Calculated properties

Within transition-state theory on rev-vdW-DF2//r2SCAN+rVV10 (no better than guessing on published processes), the initial uptake of Mo(CO)6 with no inhibitor on non-crystalline MoO3 bearing 4.1 surface OH per nm² as a stand-in for the native oxide of Mo metal in comparison with non-crystalline SiO2 bearing 4.1 surface OH per nm² (precursor at 10 Pa) (remark: this method missed its lab check on sticking probabilities; first steps on ideal surfaces, not a film's selectivity; one patch of a glass that a learned potential made; the slab has a lower form; this approach missed its lab check on selectivity; uptake on oxidised Mo is rough) is found to have a log₁₀ of the uptake selectivity ratio, oxidized Mo over SiO2, at 150 °C of -3.2, a log₁₀ of the uptake selectivity ratio, oxidized Mo over SiO2, at 250 °C of -2.6 and a log₁₀ of the uptake selectivity ratio, oxidized Mo over SiO2, at 350 °C of -2.1.